{"compound": "cubic CaMnCr4Se8", "space_group": "F-43m, No. 216", "system": "+0.5% uniaxial deformation along [111]", "method": "PET-OMat-S (machine-learned potential)", "volume per atom [Å3/atom]": 23.2}
{"compound": "monoclinic ordered CsNaMg0.5Zn0.5O2", "space_group": "C2, No. 5", "method": "r2SCAN+D3(BJ)-ATM", "average electronic part of the relative permittivity": 3.339, "zero-frequency electronic refractive index (directional average)": 1.827}